When a surface Hf atom (bonded to 6 O, and to O of the adsorbate; 1.9 Å below the adsorbate-free surface's top heavy atom; one of 2 alike) beside the adsorbed product of the step W(CO)6 → W(CO)5* + CO on hydroxylated monoclinic HfO₂(1̄11) surface (2.3 terminal OH/nm², 2.3 bridging OH/nm²) (coverage 0.76 × 10¹⁴ cm⁻²) is calculated with PBEsol ΔSCF on r²SCAN+rVV10 geometries (remark: its lab check passed, but had no case like this; its calibration, in a metal, may not carry over; the product may have lower forms; less sure for a transition metal in a compound), the Hf 4f7/2 binding energy (referenced to the vacuum level of the adsorbate-free surface, calibrated to one measured line) is 21.13 eV.